Computed values

When Mg3Rh3Ga2 [Immm, no. 71] is calculated with r2SCAN, the orbital-resolved DOS at EF for Rh 4d (eV⁻¹ per Rh atom) is 0.29, the orbital-resolved DOS at EF for Ga 4s (eV⁻¹ per Ga atom) is 0.034 and the orbital-resolved DOS at EF for Ga 4p (eV⁻¹ per Ga atom) is 0.15.
When Mg2Tl [P-62m, no. 189] is calculated with r2SCAN, the orbital-resolved DOS at EF for Tl 6s (eV⁻¹ per Tl atom) is 0.064 and the orbital-resolved DOS at EF for Tl 6p (eV⁻¹ per Tl atom) is 0.56.
When La4SbAs2S [Imma, no. 74] is calculated with r2SCAN+rVV10, the orbital-resolved DOS at EF for La 5d (eV⁻¹ per La atom) is 0.43, the orbital-resolved DOS at EF for La 4f (eV⁻¹ per La atom) is 0.064, the orbital-resolved DOS at EF for Sb 5s (eV⁻¹ per Sb atom) is 0.001, the orbital-resolved DOS at EF for Sb 5p (eV⁻¹ per Sb atom) is 0.095, the orbital-resolved DOS at EF for As 4s (eV⁻¹ per As atom) is 0.001 and the orbital-resolved DOS at EF for As 4p (eV⁻¹ per As atom) is 0.064.
We ran r2SCAN on Sm5Ga3 [I4/mcm] and found that its orbital-resolved DOS at EF for Sm 5d (eV⁻¹ per Sm atom) is 1.02, its orbital-resolved DOS at EF for Ga 4s (eV⁻¹ per Ga atom) is 0.025 and its orbital-resolved DOS at EF for Ga 4p (eV⁻¹ per Ga atom) is 0.37.